First-principles data

crystal  system  method  remark  total EI cross section (8 eV) [Å²]  total EI cross section (10 eV) [Å²]  total EI cross section (12 eV) [Å²]  total EI cross section (15 eV) [Å²]  total EI cross section (20 eV) [Å²]  total EI cross section (30 eV) [Å²]
gaseous Nb(NH2)3  name: triamidoniobium  binary-encounter-Bethe (BEB) theory on Hartree-Fock orbitals with an ωB97M-V threshold  not checked against measurements; Hartree-Fock's electronic state may differ from DFT's  0.262  0.714  1.62  3.17  5.95  9.66
gaseous SiMe2Ph  name: dimethyl(phenyl)silicon  binary-encounter-Bethe (BEB) theory on Hartree-Fock orbitals with an ωB97M-V threshold  not checked against measurements  0.294  0.813  1.81  3.84  8.48  15.2
gaseous HfCl2Br  name: bromodichlorohafnium  binary-encounter-Bethe (BEB) theory on Hartree-Fock orbitals with an ωB97M-V threshold  not checked against measurements; Hartree-Fock's electronic state may differ from DFT's  0.00395  0.260  0.502  2.23  5.92  10.3
gaseous ZrOI  name: iodooxozirconium  binary-encounter-Bethe (BEB) theory on Hartree-Fock orbitals with an ωB97M-V threshold  not checked against measurements; Hartree-Fock's electronic state may differ from DFT's  0.152  0.516  1.76  3.95  6.80  9.83
gaseous Sb(SiMe3)3  name: tris(trimethylsilyl)antimony  binary-encounter-Bethe (BEB) theory on Hartree-Fock orbitals with an ωB97M-V threshold  not checked against measurements  0.247  1.45  3.16  7.05  16.8  29.9
gaseous CaCl  name: calcium monochloride  binary-encounter-Bethe (BEB) theory on Hartree-Fock orbitals with an ωB97M-V threshold  not checked against measurements  1.26  2.17  2.99  4.59  6.35  7.86
gaseous SnH3(NEt2)  name: (diethylamido)trihydridotin  binary-encounter-Bethe (BEB) theory on Hartree-Fock orbitals with an ωB97M-V threshold  not checked against measurements  0.0270  0.433  0.834  2.59  6.63  12.5
gaseous Hf(NMe2)3(OH)  name: tris(dimethylamido)(hydroxo)hafnium  binary-encounter-Bethe (BEB) theory on Hartree-Fock orbitals with an ωB97M-V threshold  not checked against measurements; Hartree-Fock's electronic state may differ from DFT's  0.0375  0.690  1.66  4.01  9.96  19.2
gaseous Co(MeCp)2  name: bis(methylcyclopentadienyl)cobalt  binary-encounter-Bethe (BEB) theory on Hartree-Fock orbitals with an ωB97M-V threshold  not checked against measurements; its ionization threshold is unsure; Hartree-Fock's electronic state may differ from DFT's  0.427  1.36  2.74  4.96  10.3  18.9
gaseous SiMe(NMe2)2  name: bis(dimethylamido)(methyl)silicon  binary-encounter-Bethe (BEB) theory on Hartree-Fock orbitals with an ωB97M-V threshold  not checked against measurements  0.371  0.867  1.66  3.28  7.83  14.7
gaseous SiI(NMe2)2  name: bis(dimethylamido)iodosilicon  binary-encounter-Bethe (BEB) theory on Hartree-Fock orbitals with an ωB97M-V threshold  not checked against measurements  0.204  0.709  2.12  4.59  9.59  16.8
gaseous Ir(EtCp)(CO)2  name: dicarbonyl(ethylcyclopentadienyl)iridium  binary-encounter-Bethe (BEB) theory on Hartree-Fock orbitals with an ωB97M-V threshold  not checked against measurements; Hartree-Fock's electronic state may differ from DFT's  0.126  0.614  1.57  3.60  8.30  16.3
gaseous InHMe  name: hydrido(methyl)indium  binary-encounter-Bethe (BEB) theory on Hartree-Fock orbitals with an ωB97M-V threshold  not checked against measurements  0.169  0.598  1.18  2.10  3.91  6.03
gaseous NEt3  name: triethylamine  binary-encounter-Bethe (BEB) theory on Hartree-Fock orbitals with an ωB97M-V threshold  not checked against measurements  0.00389  0.373  0.723  1.96  5.86  12.0
gaseous Rh(NH2)(chd)  name: amido(1,3-cyclohexadiene)rhodium  binary-encounter-Bethe (BEB) theory on Hartree-Fock orbitals with an ωB97M-V threshold  not checked against measurements; Hartree-Fock's electronic state may differ from DFT's  0.114  0.721  1.74  4.01  8.49  15.1
gaseous ZrCpMe2  name: (cyclopentadienyl)dimethylzirconium  binary-encounter-Bethe (BEB) theory on Hartree-Fock orbitals with an ωB97M-V threshold  not checked against measurements; Hartree-Fock's electronic state may differ from DFT's  0.411  1.05  2.51  4.81  9.59  16.1
gaseous SiH(SiH3)2  name: hydridobis(silyl)silicon  binary-encounter-Bethe (BEB) theory on Hartree-Fock orbitals with an ωB97M-V threshold  not checked against measurements  0.0236  0.419  0.996  2.83  6.15  10.4
gaseous TaCl2(OEt)  name: dichloro(ethoxo)tantalum  binary-encounter-Bethe (BEB) theory on Hartree-Fock orbitals with an ωB97M-V threshold  not checked against measurements; Hartree-Fock's electronic state may differ from DFT's; spin-contaminated  0.293  0.891  1.40  2.98  6.86  12.2
gaseous Ta(O)Me2  name: dimethyloxotantalum  binary-encounter-Bethe (BEB) theory on Hartree-Fock orbitals with an ωB97M-V threshold  not checked against measurements; Hartree-Fock's electronic state may differ from DFT's  0.0269  0.289  0.605  1.70  4.48  8.19
gaseous Ta(SH)  name: (sulfanyl)tantalum  binary-encounter-Bethe (BEB) theory on Hartree-Fock orbitals with an ωB97M-V threshold  not checked against measurements; Hartree-Fock's electronic state may differ from DFT's; a ground state's spin is unsure  0.177  0.918  2.01  3.84  6.24  8.71
gaseous Rh(MeCp)(C2H4)2  name: bis(ethylene)(methylcyclopentadienyl)rhodium  binary-encounter-Bethe (BEB) theory on Hartree-Fock orbitals with an ωB97M-V threshold  not checked against measurements; Hartree-Fock's electronic state may differ from DFT's  0.184  0.900  2.23  5.00  10.9  20.0
gaseous GaMe2(NC4H8)  name: dimethyl(pyrrolidino)gallium  binary-encounter-Bethe (BEB) theory on Hartree-Fock orbitals with an ωB97M-V threshold  not checked against measurements  0.0401  0.449  1.04  2.83  7.44  14.1
gaseous Rh(PMe3)  name: (trimethylphosphine)rhodium  binary-encounter-Bethe (BEB) theory on Hartree-Fock orbitals with an ωB97M-V threshold  not checked against measurements; Hartree-Fock's electronic state may differ from DFT's  0.537  1.21  2.14  3.94  7.71  13.0
gaseous V(OiPr)  name: isopropoxovanadium  binary-encounter-Bethe (BEB) theory on Hartree-Fock orbitals with an ωB97M-V threshold  not checked against measurements; Hartree-Fock's electronic state may differ from DFT's  0.495  1.07  1.65  2.90  5.61  9.47